Calculated properties

When rock-salt hafnium carbide (-1.5% biaxial strain in the (110) plane) is calculated with r2SCAN, the DOS within ~0.2 eV of E_F is 0.122 states/eV per atom, the strain energy is 10.68 meV atom⁻¹ and the average of the two in-plane principal stresses (tension taken as positive) is -9.113 GPa.
When a sheet of Mo3WTe8 is calculated with revPBE, the calculated band gap E_g is 0.00 eV.
When YGaN2 (I4_1/amd) (on the lattice of YAlN2) is calculated with MS2, the electron effective mass is 0.43 m_e.
When selenium (Pmma) is calculated with PBEsol, the unit cell dimension a is 7.888 Å, the b-axis length is 2.769 Å, the cell parameter along the c axis is 4.039 Å, the mass per unit volume is 5.946 g/cc, the mean nearest-neighbor separation is 2.652 Å and the min. Se–1NN distance is 2.652 Å. Measurements on Se (phase not stated) find a density of 4.8 g/cm³ (given as specific gravity).
When Cd2Sn2S3Se (Cm) (at 2 GPa) is calculated with PBEsol, the volume is 21.8 Å3/atom.
We ran rigid-ion Morse (force field) on Zr2SiGeO8 (Cm) and found that its volume is 12.8 Å3/atom.
We ran PBEsol on a sheet of sodium tetrachlorobismuthate (+2% biaxial strain in its plane) and found that its mean nearest-neighbor separation is 2.719 Å, its distance between the outermost atomic planes is 3.039 Å, its min. Cl–1NN distance is 2.666 Å and its maximum first-shell bond length around chlorine is 3.036 Å.
When VZrTiN3 (P3m1) is calculated with PET-OMat-S (machine-learned potential), the Voigt–Reuss–Hill shear modulus is 126.5 GPa, the Young's modulus (Voigt–Reuss–Hill average) is 323.8 GPa, the second-order elastic constant C11 is 383.3 GPa, the second-order elastic constant C12 is 137.7 GPa, the second-order elastic constant C13 is 194.7 GPa and the second-order elastic constant C33 is 388.6 GPa.
When GeSi2 (C2/m) (-3% biaxial strain in the (001) plane) is calculated with PW91, the calculated band gap E_g is 0.28 eV.
We ran PBEsol on Ba3PbNb2O9 (P6_3/mmc) (+1% biaxial strain in the (0001) plane) and found that its ε_zz (z normal to the (0001) plane) is -0.785 %.
We ran PBEsol on cadmium cyanamide (R-3m) and found that its calculated band gap E_g is 2.27 eV.
We ran PET-OMat-S (machine-learned potential) on InAuSb2 (R3m) and found that its ΔE_f is 0.02 eV atom⁻¹.
When Sc2InAlN4 (Cmmm) (+1% uniaxial strain along [100]) is calculated with PBE (remark: doubtful), the electron effective mass is 0.27 m_e.
When BaCaMn2O6 (P-6m2) is calculated with PBE (remark: not the ground state), the ΔE_f is -2.19 eV atom⁻¹.
When NaCl-type gallium nitride is calculated with WC, the bulk modulus K is 239 GPa. Experimentally, it has a bulk modulus of 208 GPa (rock salt, high-pressure phase, bulk sample, high-pressure X-ray diffraction).
We ran MACE-MPA-0 (machine-learned potential) on SnZnTe2 (R-3m) and found that its wavenumber of the lowest-lying optical phonon at the Brillouin zone centre (negative if imaginary) is 25.71 cm^-1.